Calculated properties

According to ωB97M-V/C-PCM//B3LYP-D4, the reaction of the silicon oxynitride model cluster Si(NH2)2(OH)-OSiH3 with aqueous HF2⁻ to break the Si–O bond (microsolvated by 3 extra waters, 1 mol/L etchant, associative route) (remark: this method missed its lab check; probably overstates the barrier, as another protonated group would leave first) has a Gibbs energy barrier at 25 °C (largest rise from the reactants or any minimum reached first) of 71.9 kJ/mol and a log10 of the Eyring rate per bond in s⁻¹ (25 °C, 1 mol/L of etchant) of 0.2.

At the RPBE on PBEsol geometries level, the 1/2⟨111⟩ screw dislocation in Nb [Im-3m] (Burgers vector 1/2⟨111⟩, line along ⟨111⟩, dipole array with cores 24 Å apart) (remark: not checked against measurements) shows a line energy (core and elastic parts) of 0.375 eV/Å.

According to r2SCAN, an O atom (bonded to 1 In and 3 Zn; to 4 Zn without the defect; 2.29 Å from the defect) at an O vacancy (charge 0; the missing O was bonded to 1 In and 3 Zn; nearest metals Zn at 1.8 Å, Zn at 1.8 Å, Zn at 1.8 Å, In at 2.2 Å and Zn at 3.1 Å) in amorphous In-Zn mixed oxide with a molar In-to-Zn ratio of 1:3 (remark: not checked against measurements; a learned potential made the glass; includes a lasting rearrangement of the glass; with the core hole its sign may differ) has an initial-state O 1s binding-energy shift (relative to its element's mean in the defect-free film) of -0.03 eV and an initial-state O 1s binding-energy shift (relative to the same atom without the defect) of 0.33 eV.

At the G0W0 from r2SCAN + r2SCAN relaxation energies level, Rh at the In position (Rh_In) in GaInZnO4 [R3m, no. 160] (remark: less sure for a partly filled d or f shell; the host's gap may be too narrow; not converged with the cell's size; not checked against measurements) shows a transition level above valence band (+1/0) of 1.65 eV.

At the ωB97M-V/C-PCM//B3LYP-D4 level, aqueous-phase scission of the silicon–nitrogen bond in Si(CH3)(OH)2-NHSiH3 (a molecular model for SiCN) by the OH⁻ ion (microsolvated by 3 extra waters, 1 mol/L etchant, associative route) (remark: this method missed its lab check; the change with temperature is unreliable; ωB97M-V's Si-N barriers are far below those from measured etch rates) shows a log10 of the Eyring rate per bond in s⁻¹ (80 °C, 1 mol/L of etchant) of 1.0.

According to HSE06, a native N interstitial (N_i) in AlN (charge -2, spin 1/2, about Cs symmetry, nucleus: N with 4 Al at 1.82 to 1.97 Å, 2.46 Å from the atom with the most spin) (remark: this charge is never the stable one) has a net p spin on the atom (in its PAW sphere) of 0.037 electrons.

According to PBE0-D3(BJ)//ωB97X-D3(BJ), the gas-phase dissociative ionization e⁻ + IrF(CO)2 → Ir(CO)2 + F⁺ + 2 e⁻ (remark: not checked against measurements) has a thermochemical threshold energy at 0 K of 22.11 eV.

According to transition-state theory on r2SCAN+rVV10, MoOF4 adsorbed on a full inhibitor layer of acetic acid (bound by AcOH + OH* → C2H3O2* + H2O; 5.4 per nm²) on OH-terminated amorphous Al2O3 (7.2 OH nm⁻²) (surface cell area 1.11 nm²) (remark: not checked against measurements; one patch of a glass that a learned potential made; the reference layer relaxed to a lower form; the slab has a lower form; with estimated vibrations) has a log10 of the prefactor of molecular desorption in s⁻¹ (400 °C) of 18.0.